First-principles data

Compound, Symmetry, System, Functional, Result
Mg2AsCl, P3m1, -, DFT (PBEsol), lowest optical phonon frequency at Γ (imaginary shown as negative) 73.11 cm^-1
V6BiSb, P-6m2, -, PET-OMat-S (machine-learned potential), lowest optical phonon frequency at Γ (imaginary shown as negative) 94.22 cm^-1
InSe, R3m, -0.75% biaxial strain in the (0001) plane, PBE+D3(BJ), lowest optical phonon frequency at Γ (imaginary shown as negative) 38.71 cm^-1
LaYO3, P3m1, -, DFT-LDA, lowest optical phonon frequency at Γ (imaginary shown as negative) 124.5 cm^-1; direction-averaged optical dielectric constant 4.730; static refractive index n(0) averaged over directions 2.175; birefringence Δn (n_e − n_o) -0.035
Ca6AgIn, P-6m2, -, DFT (PBEsol), lowest optical phonon frequency at Γ (imaginary shown as negative) -73.04 cm^-1
LaScO3, P3m1, -, SevenNet-0 (machine-learned potential), lowest optical phonon frequency at Γ (imaginary shown as negative) 117.9 cm^-1
HfCoVSi2, I-4m2, -, SevenNet-0 (machine-learned potential), lowest optical phonon frequency at Γ (imaginary shown as negative) 101.8 cm^-1
MoRu, P-6m2, "+1.6% biaxial strain in the (0001) plane, other dimensions held", DFT (PBEsol), lowest optical phonon frequency at Γ (imaginary shown as negative) 131.7 cm^-1
MgCd2S2Se, P3m1, -2.4% biaxial strain in the (11-20) plane, DFT (PBEsol), lowest optical phonon frequency at Γ (imaginary shown as negative) 30.37 cm^-1
HfZr2N3, I4/mmm, -, SevenNet-0 (machine-learned potential), lowest optical phonon frequency at Γ (imaginary shown as negative) 95.50 cm^-1
YLuGa2O6, I-42m, -, MACE-MPA-0+D3(BJ) (machine-learned potential), lowest optical phonon frequency at Γ (imaginary shown as negative) -228.8 cm^-1
Cs5RbBr6, P-3m1, -, DFT (PBEsol), lowest optical phonon frequency at Γ (imaginary shown as negative) 20.89 cm^-1; direction-averaged optical dielectric constant 2.648